r2SCAN gives hexagonal WMoGe2 (P-6m2) an energy of formation of 0.1 eV/atom.
r2SCAN predicts that tetragonal VCo3Ga2 (P4/mmm) has an energy of formation of -0.1 eV/atom.
r2SCAN predicts that Pt substituting for Cu in CaCu2Si (P63/mmc) (1 in 16) has a substitution energy of -1.2 eV.
PBEsol predicts that a neutral P vacancy (site 2 of 2) in KNaMg2P2 (P4mm) (24-atom cell, from the pure elements) (remark: doubtful) has a defect formation energy of 3.5 eV.